Q: What does DFT-HSE06 give for a 2D sheet of GaScO3 in P3m1, #156 (1 layer) (remark: doubtful)?
A: The electron affinity (EA) is 4.17 eV.

Task: estimate the DFT-r2SCAN result for a 2D sheet of Janus SnSSe in P3m1, #156 (4 layers) (remark: doubtful).
Answer: electron affinity (EA) 5.91 eV

Q: What does HSE06@PBE give for a sheet of Bi3Sb3Se4Te5 (remark: doubtful)?
A: The electron affinity (EA) is 4.11 eV.

Task: estimate the WC result for a (0001) film of Y2O3 (about 10 Å thick, with Ga for the outermost Y).
Answer: electron affinity (EA) 2.63 eV